uncovered (111) face of rhodium, surface Rh atom (bonded to 9 Rh, and to W of the adsorbate; 0.2 Å above the adsorbate-free surface's top heavy atom) beside the adsorbed product of the step WF6 → WF5* + F*, surface coverage 1.01 nm⁻² by r²SCAN ΔSCF on r²SCAN+rVV10 geometries (remark: its lab check passed, but had no case like this; the product may have lower forms) → E$_B$(Rh 3d5/2) (E$_F$ = 0, calibrated to one experimental line) 307.51 eV, binding energy offset of the rhodium 3d5/2 photoemission peak from the substrate's own peak 0.29 eV, Rh 3d5/2 XPS shift due to initial-state effects, measured from the substrate's own peak -0.22 eV, final-state term of ΔE$_B$(Rh 3d5/2) relative to the substrate peak 0.51 eV